Simulation summary

compound & symmetry & case & theory & result \\
\hline
rhombohedral KIO$_{3}$ & R3m & - & DD-r²SCANH with spin-orbit coupling & excess of the least direct gap over the band gap by DD-r2SCANH 0.00 eV \\
B2 ScAl(210) surface & Pm-3m & - & r²SCAN & work function 3.62 eV \\
Ce$_{2}$Os$_{3}$Ir & P6$_{3}$/mmc & - & GGA-PBE & bulk modulus 201 GPa \\
Cs$_{2}$LiCoCl$_{6}$ & P-3m1 & - & r²SCAN & electronic permittivity by r2SCAN 3.18 \\
Tl2Pb2Se3 & R-3m & no spin & r²SCAN+rVV10 & density 8.39 g/cm³; cohesive energy 3.28 eV/atom \\
LuMg2Ir2Ga3 & P-6m2 & - & GGA-PBE & volume 18.3 Å³/atom \\
SmAl3Ge & I4mm & - & r²SCAN & volume 19.7 Å³/atom \\
Na$_{2}$MnKrI$_{4}$ & I-42m & - & r²SCAN & net moment 0.62 μB/atom \\
CsCaAs & P4/nmm & - & HSE & calculated band gap 2.29 eV \\
Na2AuSb & Cmcm & - & r²SCAN+rVV10 & net moment 0.00 μB/atom \\
tetragonal Mn$_{2}$NiGa & I-4m2 & - & r²SCAN & calculated band gap 0.00 eV \\
Li$_{2}$CuN & Pbcm & - & HSE & calculated band gap 1.26 eV \\